crystal  symmetry  system  method  remark  result
orthorhombic SnGeS$_{2}$  Cmc2$_{1}$, no. 36  -  r2SCAN  doubtful: it includes the strain energy of another functional's geometry  E$_{f}$ -0.32 eV per atom
tetragonal ScLaMgO$_{4}$  P4/nmm, no. 129  (2+2) SL  PBEsol  -  hole effective mass m$_{h}$* harmonically averaged over directions 1.971 m₀